{"compound": "surface reaction between AlH3Cl* and MoOCl2* giving MoHOCl2* and AlH2Cl* on molybdenum (110)", "method": "rev-vdW-DF2", "remark": "this method puts whole depositions too far uphill; a bond is so stretched that an adsorbate may be little more than its pieces; a pose with a barely broken bond is lower", "ΔE_rxn (species adsorbed separately) [eV]": -0.40}
{"compound": "an interstitial O2 molecule in amorphous In-Ga-Zn oxide (In:Ga:Zn = 4:2:3)", "system": "at a site beside a void where it rests at charge 0 as a triplet O2 molecule, with O bonded to Zn at 2.35 Å, and O bonded to Zn at 2.41 Å, Fermi level at the conduction band minimum, against O2 gas", "method": "DFT-HSE06", "remark": "a learned potential made the glass; not checked against measurements, and a related check on crystals missed; without dispersion; one site in one model", "E_form, charge state 0 [eV]": 1.52, "E_form, charge state -1 [eV]": 1.06, "E_form, charge state -2 [eV]": 1.30}
{"compound": "amorphous indium gallium oxide with an atomic In:Ga ratio of 1:1", "system": "O atom (neighbours Ga at 1.86 Å (which has 4 O), In at 2.23 Å (6 O), In at 2.31 Å (5 O), In at 2.31 Å (6 O)), defect-free, quenched sample 3, 1 eV broadening, energy scale calibrated to ZnO's measured peak", "method": "LAK with a full core hole on r²SCAN geometries", "remark": "not checked against measurements; a learned potential made the glass", "absolute height of the 1st of 4 peaks in the oxygen K-edge absorption spectrum [Mb]": 1.04, "X-ray absorption cross-section σ at the 2nd of 4 O K-edge peaks [Mb]": 0.85, "oxygen K-edge X-ray absorption cross section at peak 3 of 4 [Mb]": 0.54, "σ_peak (O K-edge, peak 4 of 4) [Mb]": 0.33}
{"compound": "ZrO2 (Pca2₁) doped with Ce at 6.25% of the cation sublattice", "system": "(111) film at -2% biaxial strain, one quasi-random Zr30Ce2O64 cell, single domain, axis 1 the long one and 3 along the polarization as counted from fluorite", "method": "DFT-r2SCAN", "remark": "not checked against measurements", "piezoelectric constant e33 [C m⁻²]": -2.00, "piezoelectric constant e31 [C m⁻²]": -1.44, "piezoelectric constant e32 [C m⁻²]": -2.02, "piezoelectric constant e15 [C m⁻²]": -0.15, "piezoelectric constant e24 [C m⁻²]": 0.80}
{"compound": "amorphous SiCN:H with a hydrogen content of 21 at.% (simulation cell Si46N32C26H28)", "system": "one CH4 molecule, at one cell's bottleneck, in a ring of 7 Si, 5 C and 2 N atoms, centred 1.33 Å from the nearest atom of the undisturbed glass, closest contact H to H 1.50 Å", "method": "r²SCAN on r²SCAN+rVV10 geometries", "remark": "not checked against measurements; the glass is a bond-switching model; bonds of the glass change; for the intact gas, which may also react with the glass", "permeation barrier (highest point on the lowest-barrier path through the glass, relative to the free gas) [eV]": 5.24, "diffusion energy barrier ΔE_diff (top of the easiest pathway through the glass, with the lowest-energy site as zero) [eV]": 5.31}
{"compound": "amorphous In-Ga-Zn oxide (In:Ga:Zn = 1:1:2)", "system": "O atom (bonded to 4 Zn; 3.22 Å from the defect) at interstitial H (charge +1; as a hydroxyl; nearest metals Zn at 2.2 Å, Zn at 2.5 Å, Zn at 2.5 Å, In at 2.7 Å and Zn at 3.1 Å)", "method": "DFT-r2SCAN", "remark": "such values missed their lab check; a learned potential made the glass", "¹⁷O quadrupole coupling C_Q (eQV_zz/h) [MHz]": -2.47, "EFG tensor asymmetry": 0.48}
{"compound": "α-Al2O3", "space_group": "R-3c", "system": "arsenic substitutional on oxygen, charge +5, As relaxed off the site, like an interstitial beside a vacancy", "method": "HSE06 (partly with r²SCAN force constants) + T-matrix", "remark": "not checked against measurements; the defect's scattering is probably a little low; a weak resonance can come from the cell's size; rough, as an atom is too loosely held to be harmonic", "phonon-scattering resonance frequency f_res [THz]": 1.6}
{"compound": "Si-doped In2O3 (Ia-3, 6.25% of In sites substituted, 1.9×10²¹ cm⁻³)", "system": "periodic array of neutral dopants, site beside 6 O, at the undoped r2SCAN lattice, site symmetry -3, no spin-orbit coupling", "method": "DFT-r2SCAN", "remark": "not checked against measurements; another form is close in energy, and other methods may prefer it", "Fermi energy measured from the bottom of the conduction band in the dopant-free host with as many added electrons and a uniform neutralizing background [eV]": 1.702}
{"compound": "monoclinic HfO2", "space_group": "P21/c", "system": "Hg on Hf's site, net spin 1 μB at charge +1 and 0 μB at charge 0", "method": "DD-r²SCAN + one-dimensional multiphonon theory with HSE06 coupling", "remark": "the host also self-traps holes; such values missed their lab check badly, and real capture can be far faster", "direct multiphonon hole capture cross-section at 300 K, charge state 0 [cm²]": 1.1e-16}
{"compound": "bare Cu(111) surface versus a methylated amorphous SiO2 surface used to model SiOCH, with 2.8 Si-CH3 and 1.4 OH per nm²", "system": "initial uptake of (2,4-dimethylpentadienyl)(ethylcyclopentadienyl)ruthenium with no inhibitor, precursor at 10 Pa", "method": "transition-state theory on optB88-vdW//r²SCAN+rVV10 (no better than guessing on published processes)", "remark": "r2SCAN+rVV10 missed its lab check on sticking probabilities; first steps on ideal surfaces, not a film's selectivity; one patch of a glass that a learned potential made; the limits are for a further step that takes 1 s or no time; the slab may have a lower form; this approach missed its lab check on selectivity; uptake on Cu(111) may be too high; uptake on SiOCH may be too low", "lower limit of log10 r_uptake(Cu(111)) − log10 r_uptake(SiOCH) at 150 °C": 1.7, "upper bound of log_10(r_Cu(111)/r_SiOCH), r = uptake rate, at 150 °C": 3.2}
{"compound": "reaction Ru(CH2CHCH2)2(cod)(g) + 28 N2O(g) → Ru(s) + 14 CO2(g) + 11 H2(g) + 28 N2(g)", "system": "cod: 1,5-cyclooctadiene", "method": "ωB97M-V with measured sublimation enthalpies", "remark": "this method missed its lab check", "reaction enthalpy ΔH at T = 298 K [eV]": -84.15}
{"compound": "layered hexagonal phase of GaN containing magnesium at 16.7% and zirconium at 16.7% of the cation sites, constrained to stay flat", "system": "stress-free, one quasi-random Ga32Mg8Zr8N48 cell", "method": "r²SCAN+rVV10", "ECN(N)": 4.0, "mean bond length at N sites [Å]": 2.021}